Calculated properties

RPBE//rev-vdW-DF2 gives CoCl2(ads) on CoSi2(110) with Co/Si termination (remark: the same calculation in rev-vdW-DF2 missed its lab check) a binding energy to the surface (negative if bound) of -2.27 eV and an energy of formation from Co(s), HCl(g) and H2(g) of -1.35 eV.
harmonic transition-state theory on r2SCAN+rVV10//rev-vdW-DF2 predicts that the reaction Mo(CH3C(CH2)(CH3)N)((CH3)3CN)* → Mo((CH3)3CN)* + CH3C(CH2)(CH3)N* on Si-terminated tetragonal MoSi2(112) (remark: the same calculation in rev-vdW-DF2 missed its lab check on barriers; the surface itself rearranges; a much lower path may exist; no saddle, and the path may rise further) has a log10 of the reverse rate constant in s⁻¹ at 300 °C, per site at unit coverages of 2.3.
ωB97M(2)//PBE0-D3(BJ) predicts that the gas-phase reaction GeMe3(NHtBu) → GeMe3(NH2) + Me2C=CH2 (remark: not checked against measurements) has a ΔH(298 K) of reaction of 63.9 kJ mol⁻¹.
transition-state theory with Eckart tunneling on r2SCAN-D4//ωB97X-D3(BJ) predicts that the gas-phase insertion TiCpCl3 + SiCl2 → Ti(SiCl3)CpCl2 (remark: the same calculation in ωB97M-V missed its lab check on rates; overstated, as the saddle lies below the reactants; may be far slower at low pressure) has a log₁₀[k∞(100 °C)/(cm³ molec⁻¹ s⁻¹)] of -14.1, a log₁₀[k∞(200 °C)/(cm³ molec⁻¹ s⁻¹)] of -14.6, a log₁₀[k∞(300 °C)/(cm³ molec⁻¹ s⁻¹)] of -14.8 and a log₁₀[k∞(400 °C)/(cm³ molec⁻¹ s⁻¹)] of -15.0.
DD-PBE0 on HSE06 geometries gives Al on Hf's site in HfZrO4 (Pc) (polar orthorhombic phase, Hf and Zr in alternate (001) planes, charge +1, spin 1, about C1 symmetry) (remark: a lower, rearranged state exists) a total aluminum spin population of -0.01 electrons, a total hafnium spin population of -0.03 electrons, a total oxygen spin population of 2.06 electrons and a total zirconium spin population of -0.03 electrons.
r2SCAN+rVV10//rev-vdW-DF2 gives solid Al(C2H6Te)Cl3 (C2H6Te has SMILES C[Te]C) (molecular crystal, space group Pbcm, 4 formula units per primitive cell) (remark: the same calculation in rev-vdW-DF2 missed its lab check on differences between like compounds) an electronic sublimation energy (no vibrational corrections) of 105.0 kJ mol⁻¹ and a ΔH_sub(298 K) of 99.5 kJ mol⁻¹.
RPBE//rev-vdW-DF2 predicts that the reaction 5 TaF5(g) + 25/4 N2H4(g) → Ta5N6(s) + 13/4 N2(g) + 25 HF(g) (remark: this method missed its lab check, putting depositions too far uphill) has a reaction energy (electronic) of 13.52 eV, a Gibbs free energy change at 200 °C for gaseous reactants and products each at 1 bar of 1.98 eV, a Gibbs free energy change at 300 °C for gaseous reactants and products each at 1 bar of -0.13 eV and a Gibbs free energy change at 400 °C for gaseous reactants and products each at 1 bar of -2.26 eV.
transition-state theory on r2SCAN+rVV10 predicts that bis(dimethylamino)dimethylsilane adsorbed on H/O/TiN(111) with a full O layer on the next-layer N sites and an H:O ratio of 1:3, H sitting on O (A = 0.93 nm² per cell) (remark: not checked against measurements) has an Arrhenius Ea for molecular desorption at 250 °C of 1.13 eV, a log10(ν_des / s⁻¹) for desorption of the intact molecule at 250 °C of 18.8, a log10 of the rate constant for non-dissociative desorption in s⁻¹ at 150 °C of 5.3, a log10 of the rate constant for non-dissociative desorption in s⁻¹ at 250 °C of 7.9, a log10 of the rate constant for non-dissociative desorption in s⁻¹ at 350 °C of 9.6 and a log10 of the rate constant for non-dissociative desorption in s⁻¹ at 450 °C of 10.9.
PBE0-D3(BJ)/SMD//B3LYP-D4 with no outer waters and a literature proton hydration energy gives the aqueous half-reaction [Cu(SO4)(H2O)5] + e⁻ ⇌ [Cu(SO4)(H2O)3]⁻ + 2 H2O (ligand, in any protonation state: sulfate) (remark: the same calculation in ωB97M-V/SMD missed its lab check; the method's mean absolute error on like measurements is 0.38 V) a standard redox potential (vs. SHE) of 0.23 V.
RPBE + transition-state theory with r2SCAN vibrations gives a single vacancy (VMo) in Mo (Im-3m) (remark: the same calculation in r2SCAN missed its lab check on diffusion in compounds, but not in pure metals) a log₁₀ of the defect's own diffusivity (cm²/s, not multiplied by defect concentration) at 300 °C of -12.2.
RPBE gives interstitial N in Ta2Si (I4/mcm) (remark: not checked against measurements) a formation energy relative to the most stable N site in the extreme Ta-rich limit, where a native defect has zero formation energy of 0.48 eV, a formation energy relative to the most stable N site in the extreme Si-rich limit, where a native defect has zero formation energy of 0.00 eV and a formation energy relative to the most stable N site, at the midpoint of the chemical potential range of 0.00 eV.
r²SCAN gives an O atom (bonded to 3 In and 1 Zn; 3.36 Å from the defect) at interstitial H (charge +1; as a hydroxyl; nearest metals In at 2.6 Å, In at 2.6 Å, In at 2.7 Å, Ga at 2.8 Å and In at 3.0 Å) in amorphous multicomponent oxide with In, Ga and Zn cations in a mole ratio of 4:2:3 (remark: not checked against measurements; a learned potential made the glass; without the cell's charged background, about 0.2 eV higher per unit of positive charge; with the core hole its sign may differ) an initial-state ΔBE(O 1s) vs. the O mean in the defect-free film of -0.19 eV and an O 1s BE shift (initial state only, same atom, defective minus pristine) of 0.08 eV.
optB88-vdW on rev-vdW-DF2 geometries gives an ordered monolayer of the amine C10H6F17N (R-NH2 → RNH2*, R = 1H,1H,2H,2H-perfluorodecyl) on bare W(110) surface (packing density 2.36 molecules/nm², 1 per supercell) (remark: not checked against measurements; noisy by about 0.05 eV) a work function of the bare surface of 5.06 eV.
transition-state theory on r2SCAN+rVV10 (no better than guessing on published processes) gives the initial uptake of MoCl5 after the inhibitor acetylacetone (enol) (100 Pa; a full layer wherever it stays) on amorphous Si3N4 (4.3 NH2 and 4.3 NH per nm²) relative to amorphous SiO2 (4.1 OH per nm²) (precursor supplied at 10 Pa) (remark: this method missed its lab check on sticking probabilities; first steps on ideal surfaces, not a film's selectivity; one patch of a glass that a learned potential made; the slab has a lower form; this approach missed its lab check on selectivity; uptake on Si3N4 may be too high; uptake on SiO2 may be too low) a base-10 logarithm of the uptake rate on Si3N4 normalized to that on SiO2 at 250 °C of 1.0 and a base-10 logarithm of the uptake rate on Si3N4 normalized to that on SiO2 at 400 °C of 1.7.
r2SCAN+rVV10 gives hydroxylated anatase TiO2(001), with 4.7 terminal OH per nm², after adsorbing 1.6 HCl per nm² (1.28 nm² cell) (remark: from a provisional projection) a pre-modification mean ICOHP of the back bonds to O that survive, at surface Ti that becomes bonded to 1 added Cl of -4.72 eV and an ICOHP_avg,after of retained Ti–O back bonds for surface Ti coordinated by 1 added Cl of -3.99 eV.
HSE06 predicts that interstitial H near the interface of amorphous Al2O3 on amorphous InGaZn4O7 (1.2 Å into the amorphous InGaZn4O7 from interface 1, bonded to 1 O at charge +1, bonded to 1 In at charge -1) (remark: one site in one model; one charge is only metastable; its depth differs with its charge; this method missed its lab check) has a +1/0 CTL referenced to the VBM of amorphous InGaZn4O7 of 5.13 eV, a CTL (+1/0) depth below the a-InGaZn4O7 CBM of -2.66 eV, a +1/0 CTL referenced to the VBM of amorphous Al2O3 of 4.95 eV and a CTL (+1/0) depth below the a-Al2O3 CBM of 0.49 eV.
rev-vdW-DF2 with HSE06 band edges predicts that W-site Ru (RuW) in 2H-WS2 (P63/mmc) (each chemical potential set to the energy per atom of the pure element) (remark: not checked against measurements) has a defect formation energy with EF halfway between the VBM and CBM of 2.87 eV and a defect charge state q (EF at midgap) of 0.00 e.
HSE06 ΔSCF on r2SCAN+rVV10 geometries predicts that a C atom (in C2H6Al; bonded to 3 H and Al; C-Al 1.96 Å) of reacted AlMe2Cl (split into C2H6Al (on O) and Cl (on Zn)) on (0001) face of wurtzite-structure ZnO after hydroxylation, carrying 5.6 OH bridges per nm² (surface coverage 0.92 nm⁻²) (remark: not checked against measurements; the slab has an unscreened polarization field; other products may be lower) has a chemical shift of the carbon 1s binding energy relative to carbon bound to 3 H and Al in vapour-phase dimethylaluminium chloride of -3.65 eV.
DD-r2SCAN gives a defect pair of an interstitial H atom and substitutional Sn (H_i–Sn_Si) in Si (total magnetic moment 1 μB for q = 0 and 0 μB for q = -1) (remark: one charge is never the lowest (negative U)) a (0/-1) CTL above the VBM of 0.58 eV and a (0/-1) CTL below the CBM of 0.56 eV.
r²SCAN predicts that a Ga atom (neighbours O at 1.81, 1.81 and 1.91 Å; H at 1.60 Å; nearest metal Zn at 2.72 Å; 1.6 Å from the defect) at an O vacancy holding two H (charge 0; as two H on metals; the missing O was bonded to 1 In, 2 Ga and 1 Zn; nearest metals Ga at 1.8 Å, Ga at 2.1 Å, In at 2.1 Å, Zn at 2.6 Å and Zn at 3.6 Å) in amorphous In-Ga-Zn oxide (In:Ga:Zn = 1:2:1) (remark: not checked against measurements; a learned potential made the glass; with the core hole its sign may differ) has an initial-state ΔBE(Ga 1s) vs. the Ga mean in the defect-free film of 0.21 eV and a Ga 1s BE shift (initial state only, same atom, defective minus pristine) of 0.28 eV.
r²SCAN gives titanium-doped ZrO2 in the polar Pca2_1 phase, Ti on 6.25% of cation sites ((111)-oriented film at 0% epitaxial strain, biaxial, one Zr30Ti2O64 special quasirandom structure, uniform switching through the Pbcm phase, oxygen ions passing through the cation planes) (remark: the same calculation in r2SCAN+rVV10 missed its lab check; real films switch at far lower fields) an ideal coercive field from the steepest point of the switching energy profile, forward of 13.4 MV/cm and an intrinsic Ec from the steepest slope of the path (backward) of 13.8 MV/cm.
HSE06 gives a Ga dangling bond (backed by three N) with added F near the interface of SiO2 on the polar faces of Al0.25Ga0.75N (depth 0.5 Å in Al0.25Ga0.75N from interface 1 between metal-polar (0001) Al0.25Ga0.75N and SiO2) (remark: one site in one model; the site was built around H, so may be tight; a lower structure may be missing; the passivant doesn't stay bonded at the defect; the defect moves or rebonds away from this site; not checked against measurements) an Eb(F) at constant q = 0 (vs. free F atom, Eb > 0 means bound) of 6.25 eV, an Eb(F) at constant q = -1 (vs. free F atom, Eb > 0 means bound) of 6.13 eV, a F binding energy Eb (free-atom reference, EF at the Al0.25Ga0.75N VBM, positive = bound) of 3.09 eV, an E_bind(F) (isolated-atom reference, exothermic positive, EF at midgap of Al0.25Ga0.75N) of 4.95 eV and an energy gain on capture of a neutral F atom from vacuum (Fermi level at the Al0.25Ga0.75N conduction-band minimum, positive if exothermic) of 6.20 eV.
r²SCAN predicts that an In atom (bonded to 4 O; to 5 O without the defect; 2.06 Å from the defect) at an O vacancy (charge 0; the missing O was bonded to 3 In; nearest metals In at 1.7 Å, In at 1.8 Å, In at 2.1 Å, Zn at 3.1 Å and In at 3.2 Å) in non-crystalline InGaZnO4 (remark: such values missed their lab check, which had only other elements; a learned potential made the glass) has a C_Q (e²qQ/h) of ¹¹⁵In of 189 MHz and a quadrupolar asymmetry parameter ηQ of 0.77.
transition-state theory on HSE06-D3(BJ)//r2SCAN+rVV10 gives the reaction [C2H3O2]* + Mo(PhEt)2 → [C2H3O2]Mo(PhEt)* + PhEt (Mo(PhEt)2 = bis(ethylbenzene)molybdenum) at a full inhibitor layer of acetic acid (bound by AcOH + NH2* → C2H3O2* + NH3; 4.3 per nm²) on amorphous Si3N4 with 4.3×10¹⁴ cm⁻² NH2 and 4.3×10¹⁴ cm⁻² NH (1.16 nm² periodic slab, gas held at 10 Pa) (remark: not checked against measurements; crowded by its periodic images; from a constrained structure, not a true saddle; its edge-sharing tetrahedra may be unusually reactive; one patch of a glass that a learned potential made; the slab has a lower form; the top may be a constrained point on the way into the layer; with estimated vibrations) an Arrhenius activation energy referenced to the adsorbed state at 250 °C of 2.70 eV and a log10 of the forward rate constant from the adsorbed state (s⁻¹) at 250 °C of -14.4.